When the initial uptake of HfCl4 after the inhibitor 3-hexyne (100 Pa; a full layer wherever it stays) on bare Cu(111) versus AlN(0001), with NH2 on three in four of the top Al atoms and NH3 on the rest (precursor at 10 Pa) is calculated with transition-state theory on optB88-vdW//r2SCAN+rVV10 (no better than guessing on published processes) (remark: r2SCAN+rVV10 missed its lab check on sticking probabilities; first steps on ideal surfaces, not a film's selectivity; the limits are for a further step that takes 1 s or no time; this approach missed its lab check on selectivity; uptake on Cu(111) is rough), the lower limit of the common logarithm of the Cu(111)-to-AlN uptake-rate ratio at 150 °C is -8.0, the lower limit of the common logarithm of the Cu(111)-to-AlN uptake-rate ratio at 250 °C is -9.3, the lower limit of the common logarithm of the Cu(111)-to-AlN uptake-rate ratio at 350 °C is -9.6, the upper limit of log10(R_Cu(111)/R_AlN) for uptake at 150 °C is 0.0, the upper limit of log10(R_Cu(111)/R_AlN) for uptake at 250 °C is 0.3 and the upper limit of log10(R_Cu(111)/R_AlN) for uptake at 350 °C is 0.9.